Computed values

Mn5Si3-type Zr5Si3, Ag_Zr defect (8-fold site), 1 out of 20 | DFT (r2SCAN) | substitution energy 2.26 eV
Mg2SiO4 (Cmc2_1), Cd_Mg defect (4-fold site), 1 out of 20 | MACE-MPA-0 (machine-learned potential) | substitution energy 3.91 eV
MgPb4S2Se3 (Cm), In substituting for Pb (site 4 of 4), 1 in 12 | hybrid DFT (HSE06) | substitution energy 0.73 eV
Zr6RuTe2 (P31m), Cl substituting for Te, 1 in 6 | PET-OMat-S (machine-learned potential) | substitution energy 1.03 eV